amorphous SiO2 with 4.1 OH per nm², reaction [C4H9O3P]H* + Ru(EtCp)(dmpd) → [C4H9O3P]Ru(EtCp)* + Hdmpd (Ru(EtCp)(dmpd) = (2,4-dimethylpentadienyl)(ethylcyclopentadienyl)ruthenium) at a full inhibitor layer of butylphosphonic acid (bound by BuPO3H2 + OH* → PC4H10O3* + H2O; 3.4 per nm²), less one molecule per cell,, 1.45 nm² cell by HSE06-D3(BJ)//r2SCAN+rVV10 (remark: not checked against measurements; from a constrained structure, not a true saddle; one patch of a glass that a learned potential made; the slab has a lower form) → transition-state energy referenced to the reactants at infinite separation 0.20 eV, surface reaction barrier starting from the adsorbed state 1.19 eV
Al(CH3CH(CH2)CH3)F2* → Al(CH3CH(CH2)CH3)F* + F* on the Al-terminated Al3Ti(110) surface by optB88-vdW//rev-vdW-DF2 (remark: this method puts whole depositions too far uphill) → reaction energy E_rxn, non-interacting separate adsorbates 0.49 eV
gaseous HfF2(NMe2)2, name: bis(dimethylamido)difluorohafnium by r2SCAN-D4//ωB97X-D3(BJ) (remark: not checked against measurements) → vertical ionization energy 7.96 eV, IE_ad 7.35 eV
lone Ag atom on free-standing graphene with a 4-vacancy cluster comprising one C site and its three adjacent sites by r2SCAN+rVV10 (remark: not checked against measurements; leaving the opening costs more) → penetration barrier through the sheet from the landing site 0.06 eV, barrier to cross the sheet from its most stable binding site 0.08 eV
beta-N4Si3 (space group P63/m), H_N, site: N, Wyckoff 2c (3-fold axis), charge state: +2 by HSE06 (remark: its small supercell probably lowers the symmetry) → distance between H and its nearest Si neighbour 1.76 Å, interatomic distance r_H–Si (2nd nearest Si) 1.77 Å, d(H–Si) for the 3rd nearest Si atom 2.68 Å
amorphous MoO3 with 4.1 OH per nm² (a model of molybdenum's native oxide), HfCl4 adsorbed on a full inhibitor layer of acetic acid (bound by AcOH + OH* → C2H3O2* + H2O; 4.1 per nm²), 1.46 nm² cell, gas at 10 Pa by transition-state theory on ωB97M-V//r2SCAN+rVV10 (remark: not checked against measurements; a structure isn't fully relaxed; one patch of a glass that a learned potential made; the reference layer relaxed to a lower form; with estimated vibrations) → log10 of the equilibrium fractional coverage by the intact molecule at 250 °C, ignoring reactions -1.3
β-Mn-type Al2CMo3, geometry optimized at the r²SCAN level by LAK + Boltzmann transport with a constant mean free path (remark: the same calculation in r2SCAN missed its lab check) → ordinary RH at 295 K (low-field limit, negative if electron-like) 9.78 ×10⁻¹⁰ m³/C
amorphous mixed oxide of indium, gallium and zinc in the atomic proportions 1:3:6, Zn atom (neighbours O at 1.94, 1.98, 2.09, 2.18 and 2.27 Å; nearest metal Ga at 2.94 Å; 7.83 Å from the defect) at an O vacancy holding one H (charge 0; as H on metal; the missing O was bonded to 1 Ga and 3 Zn; nearest metals Ga at 1.8 Å, Zn at 1.9 Å, Zn at 2.2 Å, Zn at 2.7 Å and Zn at 3.3 Å) by r²SCAN (remark: not checked against measurements; a learned potential made the glass; the isotropic part lacks core polarization; this form is never the stable one in HSE06) → isotropic ⁶⁷Zn hyperfine coupling constant 8.6 MHz, zinc-67 principal hyperfine parameter A of smallest magnitude 8.2 MHz, zinc-67 principal hyperfine parameter A of intermediate magnitude 8.3 MHz, principal ⁶⁷Zn hyperfine coupling constant of largest magnitude 9.2 MHz
4H-SiC(000-1) with single-bilayer steps and hydrogen passivation everywhere but the reaction site, reaction C2H5* → H* + C2H4(g) (β-hydride elimination; the group's β H atom goes to the Si atom that bore the alkyl) at two neighbouring atoms of a step's edge (Si-C2H5 and Si-H), A = 2.62 nm² per surface cell by r2SCAN+rVV10 (remark: not checked against measurements) → reaction energy including product desorption 1.23 eV, reaction energy ΔE before by-product desorption, products adsorbed 1.08 eV, desorption energy of the gas-phase product 0.15 eV
Hf-doped wurtzite Al0.75Sc0.25N with Hf on 6.25% of cation sites and charge-compensating vacancies on 2.08% of cation sites, zero external stress, random alloy modelled by one Al32Sc12Hf3N48 SQS by HSE06 (remark: this method missed its lab check) → calculated Eg (counting any defect levels) 3.75 eV
gaseous Ge(OtBu)2 by PBE0-D3(BJ) → electric dipole moment 1.60 D, HOMO energy level -7.03 eV, calculated ΔE_HOMO-LUMO 5.63 eV, zero-point vibrational energy 659.8 kJ mol⁻¹, S°_298 502 J/(mol K), harmonic ν̃ of the most intense IR band 979 1/cm
bare TiN(100), Cl atom (bonded to Ti of the surface) of the adsorbed product of the step SiMe3Cl → SiMe3* + Cl*, coverage 0.86 per nm² by PBEsol ΔSCF on r2SCAN+rVV10 geometries (remark: its lab check passed, but had no case like this; the product may have lower forms) → Cl 2p3/2 core-level binding energy (CLBE, Fermi-level reference, aligned to one measured peak) 198.18 eV
SiO2 on Si0.75Ge0.25(001) strained to Si, O atom (bonded to 2 Si at 1.61 Å with an angle of 158°; 3.4 Å from the defect's centre; 2.2 Å into the amorphous SiO2 from the interface) at interstitial H (charge +1; 4.5 Å into the amorphous SiO2 from the interface) in a stack by PBEsol ΔSCF on HSE06 geometries (remark: atoms' shifts narrowly missed their lab check; one small model of the interface; the alloy is an ordered stand-in) → EB(O 1s, with defect) − EB(O 1s, same atom without defect) 0.55 eV, initial-state O 1s binding energy shift relative to the same atom in the defect-free structure 0.57 eV, final-state contribution to the O 1s core-level shift relative to the same atom without the defect -0.02 eV
Ru(0001) (clean surface), reaction HfCp(NMe2)3 → C11H22HfN3* + H* (by C-H scission; HfCp(NMe2)3 = (cyclopentadienyl)tris(dimethylamido)hafnium) at a full inhibitor layer of pyridine (bound by pyridine → pyridine*; 2.5 per nm²), A = 1.57 nm² per cell by rev-vdW-DF2//r2SCAN+rVV10 (remark: not checked against measurements; an unconfirmed saddle) → transition-state energy referenced to the reactants at infinite separation 0.27 eV, surface reaction barrier starting from the adsorbed state 1.08 eV, inhibitor-induced shift in transition-state energy (inhibited minus uninhibited surface, each at its best site) 2.60 eV
the gas-phase reaction Hf(N(CH3)2)3Cp + Si(NH2)4 → Hf(NHSi(NH2)3)(N(CH3)2)2Cp + HN(CH3)2, second reactant: a molecular model of an amino group; surface modeled: silicon nitride by PBE0-D3(BJ)//ωB97X-D3(BJ) (remark: not checked against measurements; another of the model's groups binds in the highest saddle, which may lie too low) → ΔH‡(298 K) relative to separated reactants on the singlet surface -0.1 kJ mol⁻¹
F-43m SiGe host with carbon incorporated at 0.926% of the silicon lattice positions (2.2×10²⁰ cm⁻³), ordered alloy phase, periodic dopants in the neutral charge state, undoped r2SCAN lattice vectors, spin-orbit effects omitted by LAK on r2SCAN geometries (remark: the same calculation in HSE06 missed its lab check) → calculated dopant-induced band-gap change ΔEg between host-derived band edges 0.003 eV